Calculated properties

Formula, Symmetry, Case, Theory, Result
orthorhombic perovskite PbZrO3, Pbam, H interstitial defect (H_i), "the study of a defect (r2SCAN, against HSE06's band edges)", "defect's formation energy in mid-gap, under the growth that favours it 0.76 eV"
Ca2Bi2O5, P-1, N interstitial defect (N_i), "the study of a defect (r2SCAN, against HSE06's band edges)", "defect's formation energy in mid-gap, under the growth that favours it 3.99 eV; interstitial's formation energy in mid-gap, from its element 2.96 eV"
HfTiO4, P-1, interstitial Se, "the study of a defect (r2SCAN, against HSE06's band edges)", "defect's formation energy in mid-gap, under the growth that favours it 5.39 eV; interstitial's formation energy in mid-gap, from its element 5.39 eV"
MgCdS2, P-4m2, Tl on Cd's site, "the study of a defect (r2SCAN, against HSE06's band edges)", "defect's formation energy in mid-gap, under the growth that favours it 0.31 eV"
bixbyite In2O3, -, Mn atom occupying an In lattice site (Mn_In), "the study of a defect (r2SCAN, against HSE06's band edges)", "defect's formation energy in mid-gap, under the growth that favours it -0.42 eV"
Ca3GeO, Pnma, Hf atom occupying a Ca lattice site (Hf_Ca), "the study of a defect (r2SCAN, against HSE06's band edges, with one trapped carrier's self-interaction removed)", "defect's formation energy in mid-gap, under the growth that favours it 1.70 eV; defect's formation energy in mid-gap on its cheapest site, under the growth that favours it 1.70 eV"
willemite (Zn2SiO4), -, Ga atom occupying a Si lattice site (Ga_Si), "the study of a defect (r2SCAN, against HSE06's band edges, with one trapped carrier's self-interaction removed)", "defect's formation energy in mid-gap, under the growth that favours it 1.59 eV"
AsS, Pbcn, Li interstitial defect (Li_i), "the study of a defect (r2SCAN+rVV10, against HSE06's band edges)", "defect's formation energy in mid-gap, under the growth that favours it 1.06 eV; interstitial's formation energy in mid-gap, from its element -1.20 eV"
Al4GeO8, C2/m, N interstitial defect (N_i), "the study of a defect (r2SCAN, against HSE06's band edges)", "defect's formation energy in mid-gap, under the growth that favours it 5.55 eV; interstitial's formation energy in mid-gap, from its element 4.52 eV"
Bi14Mo5O36, C2, interstitial H, "the study of a defect (r2SCAN, against HSE06's band edges)", "defect's formation energy in mid-gap, under the growth that favours it 0.31 eV"
Ag2CdSnSe2S2, C2, Zn interstitial defect (Zn_i), "the study of a defect (r2SCAN+rVV10, against HSE06's band edges)", "defect's formation energy in mid-gap, under the growth that favours it 1.72 eV; interstitial's formation energy in mid-gap, from its element 0.09 eV"
Cd3Te2S, P3m1, Ga atom occupying a Cd lattice site (Ga_Cd), "the study of a defect (r2SCAN+rVV10, against HSE06's band edges)", "defect's formation energy in mid-gap, under the growth that favours it -0.16 eV; defect's formation energy in mid-gap on its cheapest site, under the growth that favours it -0.16 eV"
Bi2Al4O9, Pbam, Pd atom occupying an Al lattice site (Pd_Al), "the study of a defect (r2SCAN, against HSE06's band edges)", "defect's formation energy in mid-gap, under the growth that favours it 1.11 eV"
AsS2, P21, P atom occupying a S lattice site (P_S), "the study of a defect (r2SCAN+rVV10, against HSE06's band edges)", "defect's formation energy in mid-gap, under the growth that favours it 1.63 eV"
Bi4As2Se3, P-3m1, Ni interstitial defect (Ni_i), "the study of a defect (r2SCAN+rVV10, against HSE06's band edges)", "defect's formation energy in mid-gap, under the growth that favours it 1.18 eV; interstitial's formation energy in mid-gap, from its element 0.46 eV"
rock-salt ZnO, Fm-3m, Cl interstitial defect (Cl_i), "the study of a defect (r2SCAN, against HSE06's band edges)", "defect's formation energy in mid-gap, under the growth that favours it 6.57 eV; interstitial's formation energy in mid-gap, from its element 5.37 eV"